Calculated properties

[GGA-PBEsol] Ag2Cu2TeO6 [C2/m], (010) surface, 8.8 Å film (remark: not the ground state): net magnetic moment μ = 0.2 μB per atom
[r²SCAN+rVV10] CoNi3 [I4/mmm]: net magnetic moment μ = 1.0 μB per atom [observed: Co0.25Ni0.75 (alloy, Fm-3m): saturation moment per atom = 0.89 μB]